Computed values

## CsBa₂Nb₃O₁₀ [P4/mmm, no. 123]
DFT (r2SCAN) results
theoretical minimum direct energy gap: 2.30 eV

## Rb₂CaSnO₄ [Pnnm, no. 58]
r2SCAN+rVV10 results
E_form: -2.2 eV per atom

## Hf₃AlC₂ MAX phase
DFT (r2SCAN) results
E_form: -0.9 eV per atom

## Ac2Ti3O9 [I4/mcm]
DFT (r2SCAN) results
V/N: 13 Å³ per atom

## strontium metatantalate (SrTa₂O₆) [P-31m, no. 162]
hybrid DFT (HSE06) results
total magnetic moment per atom: 0.0 μB/atom

## calcium pyroantimonate (Ca₂Sb₂O₇) [P3₁21, no. 152]
hybrid DFT (HSE06) results
theoretical minimum direct energy gap: 3.64 eV
crystal density: 5.20 g/cm³
E_compound − E_competing phases: 6 meV atom⁻¹

## Mn₄N₃ [I4/mmm, no. 139]
DFT (r2SCAN) results
total magnetic moment per atom: 0.1 μB/atom

## Rb₄InHfZr₂SbO₁₂ [P3m1, no. 156]
DFT (r2SCAN) results
theoretical minimum direct energy gap: 3.74 eV

## ZnIn₄As₄Te [Cc, no. 9]
DFT (r2SCAN) results
V/N: 28 Å³ per atom

## PbFe₆(SO₄)₄(OH)₁₂ [R-3m, no. 166]
r2SCAN+U+rVV10 results
crystal density: 3.65 g/cm³
E_compound − E_competing phases: -7 meV atom⁻¹
experimental value: density 3.7 g/cm³ (plumbojarosite, specific gravity)

## ordered Ge₀.₂₅Si₀.₇₅ [P-4m2, no. 115]
DFT (r2SCAN) results
ionisation energy of a hydrogen-like donor: 29.6 meV
donor Bohr radius: 19.6 Å
static relative permittivity ε_r screening a point charge: 12.3

## Ti₃Mo₂Ru₂(10-17) surface [R-3m, no. 166]
DFT (r2SCAN) results
γ_surf: 2.7 J/m^2

## CuTi₈N₇ [P4₃32, no. 212]
DFT (r2SCAN) results
crystal density: 5.59 g/cm³
atomisation energy per atom: 6.25 eV per atom
DOS at E_F: 0.422 per eV per atom

## ordered CdTe₀.₂₅S₁.₇₅ [R3, no. 146]
r2SCAN+rVV10 results
bulk modulus: 66 GPa

## La₂Mg₂Zn₂HfWO₁₂(10-1) surface [P2/c, no. 13]
DFT (r2SCAN) results
γ_surf: 1.2 J/m^2

## TaFeRu₂(331) surface [Fm-3m, no. 225]
DFT (r2SCAN) results
vacuum work function: 4.4 eV